DFT results

Formula; Space group; System; Method; Remark; Result
Ta2Mn3Ni; R-3m, #166; -; HSE12; -; mean density of states in a window of roughly ±0.4 eV centred on E_F 0.469 states/eV per atom
Cr2Hf2WC5; R-3m, #166; Mo_W defect, 1 out of 4; DFT-r2SCAN; -; "mean density of states in a window of roughly ±0.4 eV centred on E_F 0.307 states/eV per atom; spin polarization near E_F 37.65 %; M_tot per cell 17.09 Bohr magnetons; maximum atom-resolved spin moment 2.254 Bohr magnetons"
NiAl2O4; I41/amd; Zn substituting for Ni, 1 in 4; mBEEF; doubtful: the cells may be in different spin or electronic states, so their differences needn't come from the stated change; "mean density of states in a window of roughly ±0.4 eV centred on E_F 0.102 states/eV per atom; maximum atom-resolved spin moment 1.731 Bohr magnetons"
Ti5Ru6Al; Immm, #71; neutral Ti_Ru defect (next to 2 Al and 6 Ti), 24 atoms/cell; DFT-HSE06; doubtful: the average over energy may be far from the value at the Fermi level itself, and can even change the other way; mean density of states in a window of roughly ±0.4 eV centred on E_F 0.298 states/eV per atom
BaZnGa2Al; I-4m2, #119; neutral O_i defect, 25 atoms/cell; DFT-HSE06; -; mean density of states in a window of roughly ±0.4 eV centred on E_F 0.287 states/eV per atom
BaPt3; R-3m, #166; Sr_Ba defect, 1 out of 8; DFT-PBEsol; -; mean density of states in a window of roughly ±0.4 eV centred on E_F 0.491 states/eV per atom
TaNb4VN6; R3; neutral Nb vacancy (site 2 of 2), 48-atom cell; DFT-HSE06; -; mean density of states in a window of roughly ±0.4 eV centred on E_F 0.170 states/eV per atom
Zr5Ga3; P6_3/mcm, #193; Al_Ga defect, dopant: Al, 8.33%; DFT-r2SCAN; -; mean density of states in a window of roughly ±0.4 eV centred on E_F 0.877 states/eV per atom
VNi7; Fm-3m, #225; -; SOGGA; -; "mean density of states in a window of roughly ±0.4 eV centred on E_F 1.419 states/eV per atom; spin polarization near E_F -17.06 %; maximum atom-resolved spin moment 0.490 Bohr magnetons"
Pd2Cu2Sn; C2/m, #12; -; DFT-r2SCAN; -; mean density of states in a window of roughly ±0.4 eV centred on E_F 0.354 states/eV per atom
Y3Ru2Al9; Immm; -; DFT-r2SCAN; -; mean density of states in a window of roughly ±0.4 eV centred on E_F 0.380 states/eV per atom
HfTiSi; P31m, #157; -; HISS; -; mean density of states in a window of roughly ±0.4 eV centred on E_F 0.373 states/eV per atom
Gd4RhIn; F-43m, #216; -; DFT-r2SCAN; -; "mean density of states in a window of roughly ±0.4 eV centred on E_F 0.870 states/eV per atom; spin polarization near E_F 11.73 %; Voigt–Reuss–Hill shear modulus 26.41 GPa; Hill-averaged Young's modulus 69.16 GPa; elastic stiffness coefficient c11 96.86 GPa; elastic stiffness coefficient c12 42.22 GPa"
VPtS4; C2/m, #12; neutral S_Pt defect, 36 atoms/cell; DFT-r2SCAN; -; "mean density of states in a window of roughly ±0.4 eV centred on E_F 0.262 states/eV per atom; spin polarization near E_F 57.88 %; M_tot per cell 6.095 Bohr magnetons; maximum atom-resolved spin moment 1.300 Bohr magnetons"
Au2Ag; Pnma, #62; neutral V_Au defect (site 2 of 2), 24 atoms/cell; HISS; -; mean density of states in a window of roughly ±0.4 eV centred on E_F 0.212 states/eV per atom
ZrPtZn2; F-43m; Ag substituting for Zn (next to 4 Pt and 4 Zn), 1 in 16; DFT-r2SCAN; -; mean density of states in a window of roughly ±0.4 eV centred on E_F 0.416 states/eV per atom
Sn8Si7C; P1, #1; Ga_Si defect (site 7 of 7), 1 out of 14; DFT-HSE06; -; mean density of states in a window of roughly ±0.4 eV centred on E_F 0.099 states/eV per atom
Co3Pd3HfGe4; Pm; -; AM05; -; mean density of states in a window of roughly ±0.4 eV centred on E_F 0.589 states/eV per atom
tungsten monoboride (WB); C2/c, #15; Se_B defect, 1 out of 14; DFT-r2SCAN; -; mean density of states in a window of roughly ±0.4 eV centred on E_F 0.361 states/eV per atom
V2CS; R-3m, #166; neutral Vac_S defect, 28 atoms/cell; DFT-PBEsol; -; mean density of states in a window of roughly ±0.4 eV centred on E_F 0.715 states/eV per atom
Pd3Sn; I4/mmm, #139; neutral Sn_Pd defect (site 2 of 2), 32 atoms/cell; r2SCAN+SOC; -; mean density of states in a window of roughly ±0.4 eV centred on E_F 0.404 states/eV per atom
CeIrIn5; P4/mmm, #123; Ga_In defect (12-fold site), 1 out of 20; DFT-r2SCAN; -; "mean density of states in a window of roughly ±0.4 eV centred on E_F 0.534 states/eV per atom; spin polarization near E_F 30.61 %; maximum atom-resolved spin moment 0.883 Bohr magnetons"
Nb5GaSn2; C2/c, #15; -; DFT-r2SCAN; -; mean density of states in a window of roughly ±0.4 eV centred on E_F 0.567 states/eV per atom
CrPd6Zn; Pmmm, #47; -; DFT-r2SCAN; -; "mean density of states in a window of roughly ±0.4 eV centred on E_F 0.909 states/eV per atom; maximum atom-resolved spin moment 3.448 Bohr magnetons"